Simulation summary

Crystal & Symmetry & Functional & Formation energy from the elements [eV atom⁻¹] \\
\hline
MgSi2B6 & R3m & r2SCAN & 0.03 \\
Ba2Pd2Au & Cmcm & r2SCAN & -0.65 \\